Simulation summary

a free-standing (010) film of 4 cation layers cut from brookite (Pbca) TiO2 (indexed on a 9.2 × 5.4 × 5.1 Å cell, bare) was studied in HSE06 on r²SCAN+rVV10 geometries (remark: not checked against measurements; these methods wrongly put other TiO2 phases below rutile), where its energy relative to the bulk rutile (P42/mnm) phase equals 291.9 meV per cation and its energy of the crystal that it was cut from relative to the bulk rutile (P42/mnm) phase equals -41.7 meV per cation.